First-principles data

r2SCAN predicts that a neutral vacant indium site (VIn) in Sr5Ag2In (Fmmm, no. 69) (32-site supercell, all Δμ = 0 relative to the elemental phases) has a defect formation energy of 1.84 eV.
HSE06 predicts that a neutral vacant calcium site (VCa) in Ca2LaAl9 (C2/m, no. 12) (36-site supercell, all Δμ = 0 relative to the elemental phases) (remark: doubtful: it includes the strain energy of another functional's geometry) has a defect formation energy of 2.12 eV.